Simulation summary

La3Si2 (No. 148), (10-11) slab
functional: r2SCAN
surface energy: 0.8 J/m2

WV4Pa3YSi3O28 (No. 1)
functional: r²SCAN+U
bulk modulus: 62 GPa

TiZr3O8 (No. 121)
functional: PBEsol
cell volume per atom: 11 Å^3/atom

Ni6In2O9 (R-3)
functional: r²SCAN+U
magnetic moment per atom: 0.0 Bohr magnetons per atom